DFT results

Formula & Symmetry & System & Theory & Volume [Å³ per atom] \\
\hline
Ga₃AlN₂P₂ & Cm, monoclinic & ε_[010] = -0.8%, uniaxial & DFT-r2SCAN & 15.2 \\